First-principles data

an added bromine atom in amorphous W2N (in one cell, at the most stable site, with nearby atoms W 2.47, W 2.57, W 2.72, N 2.81, W 3.11 Å away) was studied in DFT-r2SCAN (remark: a most stable site has a host atom moved to another place, and a lower one may have been missed; a learned potential made the glass), where its partial charge on bromine from Bader analysis equals -0.52 e, its partial atomic volume Ω_Br (rough estimate) equals 11.4 Å³ and its maximum atomic displacement in the host (occurring for N) equals 2.66 Å.
Within HSE06 ΔSCF, a Si atom (bonded to 3 O at 1.66 to 1.84 Å and 1 Hf at 2.80 Å; 1.3 Å from the defect's centre; 0.7 Å into the amorphous SiO2 from the SiO2/HfO2 interface nearest the channel's upper face) at an O vacancy (charge 0; 0.1 Å into the amorphous HfO2 from the SiO2/HfO2 interface nearest the channel's upper face) in a stack of HfO2 on Si(001) with an interfacial SiO2 layer (remark: atoms' shifts narrowly missed their lab check; one small model of the interface; includes a wider rearrangement of the stack; atoms move off their sites; the frozen core made Si's shifts 12% too large in test molecules; includes this model's interface dipole) is found to have a Si 2p core-level shift relative to the mean binding energy inside defect-free Si of 2.68 eV.
A Zr atom (in C4H11N2Zr; bonded to 2 N and C, and to 2 O of the surface) of the adsorbed product of the step O-Zr(NMe2)3* → O-Zr(NMe2)(NMeCH2)* + HNMe2 (earlier: Zr(NMe2)4 binds at O-H and loses NMe2 as HNMe2) on hydroxylated monoclinic ZrO2(-111), with 4.5 bridging OH per nm² (coverage 0.75 per nm²) was studied in PBEsol ΔSCF on r²SCAN+rVV10 geometries (remark: its lab check passed, but had no case like this; the product may have lower forms; less sure for a transition metal in a compound), where its Zr 3d5/2 core-level shift with respect to the substrate line equals -1.01 eV.
An N atom (in C6H17HfN2O; bonded to 2 C and Hf, and to Ga of the surface) of the adsorbed product of the step O-Hf(NEtMe)3* + H2O → O-Hf(NEtMe)2(OH)* + HNEtMe (earlier: Hf(NEtMe)4 binds at O-H and loses NEtMe as HNEtMe) on am-InGaZnO4 with a surface OH concentration of 6.9 per nm² (coverage 0.86 × 10¹⁴ cm⁻²) was studied in r²SCAN+rVV10 (remark: one small patch, and a learned potential made the glass; the surface is metastable, as it has a lower form; the product may have lower forms), where its d_min(N–C) equals 1.47 Å, its distance from N to its farthest bonded C neighbor equals 1.49 Å, its length of the N–Hf bond equals 2.35 Å, its distance from adsorbate N to the bonded surface Ga atom equals 1.95 Å and its height along the surface normal, measured from the adsorbate-free slab's topmost heavy atom equals 0.8 Å.